Calculated properties

Within rev-vdW-DF2//r2SCAN+rVV10, the removal of one surface atom as PdCl2(g) on initially bare Pd(110), after adsorbing 18.7 Cl per nm² (0.86 nm² cell) (remark: not checked against measurements; a rebuilt layer, which a real surface needn't reach; an upper bound; its electronic state is in doubt; r2SCAN+rVV10's magnetism here may be an artefact) is found to have an energy required for removal at the least strongly held site found, any ligands being taken from the surface of 3.97 eV.
Within r2SCAN, an unsupported Ø 0.79 nm nanowire with [100] axial orientation, made of Mo3Al [No. 223] (16-atom Al4Mo12 repeat unit, axial transport at 300 K) (remark: not checked against measurements; magnetic here, unlike the bulk, perhaps spuriously; another spin state competes) is found to have a ballistic conductance for a Fermi level shift of -0.2 eV of 6.55 G₀, a ballistic conductance for a Fermi level shift of -0.1 eV of 5.40 G₀, a ballistic conductance for a Fermi level shift of +0.1 eV of 5.56 G₀ and a ballistic conductance for a Fermi level shift of +0.2 eV of 5.54 G₀.
Within RPBE//rev-vdW-DF2, the reaction MoH(EtCp)* → Mo(EtCp)* + H* on Mo(110) (remark: this method puts whole depositions too far uphill) is found to have a reaction energy at infinite separation of the adsorbed species of 0.07 eV.
Within LAK on r2SCAN geometries, an O atom (of a hydroxyl; neighbours Ga at 1.84 Å (which has 4 O), Zn at 2.00 Å (4 O); H at 0.982 Å; 0.98 Å from the defect) at interstitial H (charge +1; as a hydroxyl; nearest metals Ga at 2.3 Å, Zn at 2.6 Å, Zn at 2.8 Å, Ga at 3.3 Å and In at 3.5 Å) in InGaZnO4 (amorphous, low density, 5.24 g/cm³) (remark: such values missed their lab check; a learned potential made the glass) is found to have a ¹⁷O QCC (C_Q) of 7.27 MHz and an electric-field-gradient (EFG) asymmetry η of 0.60.
Within rev-vdW-DF2, the surface reaction CCHCHCHC(ads) → CHCHCHC(ads) + C(ads) on nitrogen-covered Ru(0001) (3.9 N atoms/nm²) (cell cross-section 1.02 nm^2) (remark: this method missed its lab check on clean surfaces' barriers; the layer rearranges into a higher form than its reference, and a lower one may exist; the search may have missed a lower arrangement of the layer) is found to have an activation energy from the adsorbed reactant of 1.86 eV, a reverse activation barrier from the separately adsorbed products of 0.77 eV and a transition-state destabilization relative to the clean surface, both energies referenced to the gas (positive = less stable) of 1.16 eV.
Within r2SCAN, interstitial H next to interstitial H in CaF2 [Fm-3m] (in its lowest form at each charge) (remark: the pair may not be bound; not checked against measurements) is found to have a ΔV_rel (q = +2, E_F = E_V) of 16.2 Å³, a relaxation volume ΔV_rel of the +2 charge state, Fermi energy at the conduction band edge of 37.7 Å³, a lower bound over defect orientations of the formation energy change per unit tensile biaxial strain in the (001) plane, charge +2, Fermi level at VBM of -203 meV/%, a max. slope of formation energy vs. (001) biaxial tensile strain across orientational variants of the defect, q = +2, E_F = VBM of -93 meV/%, a lowest slope of formation energy vs. tensile strain among defect orientations, uniaxial stress along [110], charge +2, Fermi level at the valence band maximum of -132 meV/% and a maximum strain derivative of the defect formation energy over orientations, uniaxial tension along [110], charge state +2, Fermi level at the VBM of 24 meV/%.
an isolated pair of neutral Cr and I atoms (lowest electronic state found, head-on collision, by centre-of-mass energy) was studied in scalar-relativistic Hartree-Fock (remark: not checked against measurements), where its distance of closest approach at 1000 eV equals 0.618 Å and its distance of closest approach at 3000 eV equals 0.4386 Å.
Within r2SCAN+rVV10, monoclinic (P21/c) ZrO2 with La on 6.25% of the cation sites, compensating vacancies on 1.56% of the O sites and uncompensated vacancies on 3.12% of the O sites (stress-free, one quasi-random Zr30La2O61 cell) (remark: not checked against measurements) is found to have a pseudocubic short-axis length of 5.134 Å, a b_pc (a_pc ≤ b_pc ≤ c_pc) of 5.265 Å and a longest pseudocubic lattice parameter of 5.284 Å.
gaseous ZnEt(SH) (name: ethyl(sulfanyl)zinc) was studied in binary-encounter-Bethe (BEB) theory on Hartree-Fock orbitals with an ωB97M-V threshold (remark: not checked against measurements), where its total cross section for ionization by electron impact at 10 eV equals 0.118 Å², its total cross section for ionization by electron impact at 12 eV equals 0.836 Å², its total cross section for ionization by electron impact at 15 eV equals 2.32 Å², its total cross section for ionization by electron impact at 20 eV equals 5.16 Å², its total cross section for ionization by electron impact at 30 eV equals 8.92 Å² and its total cross section for ionization by electron impact at 50 eV equals 11.9 Å².
Within HSE06 ΔSCF on r2SCAN+rVV10 geometries, a surface Si atom (bonded to 3 O, and to C of the adsorbate; 0.9 Å below the adsorbate-free surface's top heavy atom) beside reacted AlMe3 (split into C2H6Al (on O) and CH3 (on Si)) on am-SiO2 with a surface OH concentration of 4.1 per nm² (adsorption density 0.69 nm⁻²) (remark: its lab check passed, but had no case like this; one small patch, and a learned potential made the glass; the surface is metastable, as it has a lower form; other products may be lower) is found to have a Si 2p3/2 core ionization energy (relative to the vacuum level of the surface with no adsorbate, calibrated using one experimental peak) of 108.93 eV and an E_B(Si 2p3/2) − E_B(substrate Si 2p3/2) of 0.01 eV.
The initial uptake of TiI4 with no inhibitor on bare Ru(0001) versus amorphous SiO2 with 4.1 OH per nm² (precursor at 10 Pa) was studied in transition-state theory on rev-vdW-DF2//r2SCAN+rVV10 (no better than guessing on published processes) (remark: this method missed its lab check on sticking probabilities; first steps on ideal surfaces, not a film's selectivity; one patch of a glass that a learned potential made; the slab has a lower form; this approach missed its lab check on selectivity; uptake on Ru(0001) may be too high; uptake on SiO2 may be too low), where its log10 of the uptake rate ratio of Ru(0001) to SiO2 at 250 °C equals 3.2, its log10 of the uptake rate ratio of Ru(0001) to SiO2 at 400 °C equals 3.8 and its log10 of the uptake rate ratio of Ru(0001) to SiO2 at 550 °C equals 4.1.
the Σ75 (3 -4 0)/(2 -11 10) asymmetric GB (52.2°) of CsCl-type IrAl with Al occupying Ir sites (lowest-energy configuration found, 2.98 antisites/nm²) was studied in r2SCAN + Landauer transport (remark: this method missed its lab check on pure metals' clean boundaries; includes any change in the boundary's own structure; a lower structure may exist; may not be converged), where its segregation-induced change in GB specific resistance equals -0.080 fΩ m².
Na on Si's site in 4H-SiC [P63mc] (4H polytype, quasi-cubic (k) Si site, neutral, 3 unpaired electrons, averaged over directions) was studied in r2SCAN + T-matrix and Boltzmann transport (remark: this method missed its lab check; leaves out scattering by the defect's spin or reorientation; the change in the bonds probably reaches beyond the atoms calculated), where its threshold defect concentration (10% decrease in lattice thermal conductivity κ_lat, 300 K) equals 2.9e+18 cm^-3 and its threshold defect concentration (50% decrease in lattice thermal conductivity κ_lat, 300 K) equals 5.9e+19 cm^-3.
Within CCSD(T)//ωB97X-D3(BJ), the reaction TiCl2Br2(g) + e⁻ → TiCl2Br(g) + Br⁻(g) (remark: not checked against measurements; some of this molecule's thresholds have a large triples correction) is found to have a thermochemical threshold at 0 K of 0.05 eV.
free-standing wz-AlN(11-20) (bulk space group P6_3mc, thickness of 10 cation layers) (H2O adsorbed on both faces, 4 per 27 Å² on each) was studied in one-shot HSE06 on r2SCAN+rVV10 orbitals and geometries (remark: not checked against measurements; some molecules are loosely bound and turn easily; sensitive to the arrangement of H; the k-mesh can miss a band edge), where its E_vac − E_CBM(bulk) averaged over both faces equals 2.10 eV.
Within HISS, H_i in a-Ga-Zn-O (Ga:Zn = 2:1) (sample #5, 168 atoms) (remark: a learned potential made the glass; not checked against measurements) is found to have a charge transition level ε(+1/-1) below the CBM using the lowest-energy site of each charge state (-1 state restricted to the hydride) of 0.60 eV and an E_C − ε(+1/-1) with each charge state at its lowest-energy site of 0.60 eV.
Within RPBE, tetragonal Mo5Si3 [I4/mcm] (remark: not checked against measurements) is found to have a G/A (ballistic) across (001) of 0.435 ×10¹⁵ S/m², a G/A (ballistic) across (100) of 0.487 ×10¹⁵ S/m², a G/A (ballistic) across (110) of 0.456 ×10¹⁵ S/m², a G/A (ballistic) across (101) of 0.448 ×10¹⁵ S/m², a G/A (ballistic) across (111) of 0.455 ×10¹⁵ S/m² and a mean ballistic G/A, averaged over all planes of 0.466 ×10¹⁵ S/m².
The reaction [C5H7O2]* + Ti(NMe2)4 → NMe2* + [C5H7O2]Ti(NMe2)3 (Ti(NMe2)4 = tetrakis(dimethylamido)titanium) at a full inhibitor layer of acetylacetone (enol) (bound by Hacac + NH2* → C5H7O2* + NH3; 3.4 per nm²) on non-crystalline Si3N4 with 4.3 surface NH2 and 4.3 surface NH per square nanometer (at a gas pressure of 10 Pa, in a 1.16 nm² simulation cell) was studied in transition-state theory on HSE06-D3(BJ)//r2SCAN+rVV10 (remark: not checked against measurements; from a constrained structure, not a true saddle; its edge-sharing tetrahedra may be unusually reactive; one patch of a glass that a learned potential made; the slab has a lower form; with estimated vibrations), where its E_a(from adsorbed state, 250 °C) in the Arrhenius rate law equals 5.76 eV, its log k (base 10, k in s⁻¹) for the surface reaction from the adsorbed state at 250 °C equals -44.7 and its log10 of the reaction probability per impingement at T = 250 °C equals -57.4.
the gas-phase dissociative electron attachment e⁻ + IrCl(NH2) → IrCl + NH2⁻ was studied in CCSD(T)//ωB97X-D3(BJ) (remark: not checked against measurements; a ground state's spin is unsure; spin-contaminated), where its thermochemical threshold at 0 K equals 2.83 eV.
Within ωB97M-V//ωB97X-D3(BJ), the gas-phase dissociation GaMe2(CH2Ph)⁻ → GaMe(CH2Ph)⁻ + CH3 (remark: not checked against measurements) is found to have a D(0 K) of 1.99 eV.
The reaction Hf(NO3)4 → HfN3O10* + NO2* (in which further bonds part too) on clean (001) surface of C54-TiSi2 (simulation cell cross-section 1.57 nm²) was studied in RPBE//r2SCAN+rVV10 (remark: not checked against measurements; a structure isn't fully relaxed; other bonds change too; the slab has a lower form), where its reaction energy from the separated reactants to the adsorbed products, with the surface annealed equals -7.04 eV.
The etch step *Al + *H → AlH(g) (the Al is an adatom, and takes H from the terrace) on Al(111) with 0.9 H/nm² on the terrace (1.10 nm^2 surface supercell) was studied in transition-state theory on RPBE//r2SCAN+rVV10 (remark: not checked against measurements; the products lie above the transition state; the saddle may be that of another motion), where its log10 of the rate coefficient for barrier crossing in s⁻¹ at 25 °C equals 11.8.
An interstitial F atom in hcp Co (minimum-energy geometry along the jump path) was studied in RPBE, where its local magnetic moment on the solute atom equals 0.1 μB and its total magnetization change on defect formation equals 0.6 μB.
Within r2SCAN, an O atom (bonded to 2 Ga and 1 Zn; 3.21 Å from the defect) at an O vacancy holding one H (charge -1; as H on metal; the missing O was bonded to 2 Ga and 1 Zn; nearest metals Ga at 1.7 Å, Zn at 1.8 Å, Ga at 2.5 Å, Zn at 3.1 Å and Zn at 3.3 Å) in amorphous Ga-Zn-O with Ga:Zn = 1:5 (remark: such values missed their lab check; a learned potential made the glass; metals trap two of the electrons, and in HSE06 such forms are almost never as stable as charge +1) is found to have a ¹⁷O QCC (C_Q) of 5.44 MHz and an electric-field-gradient (EFG) asymmetry η of 0.39.